Simulation summary

Cs2AgAuCl2Br4 in I4/mmm; hybrid DFT (HSE06); ΔHf: -1.10 eV per atom
Al2GaInO6 in C2/c; HSE12s+SOC; computed min. direct gap: 3.890 eV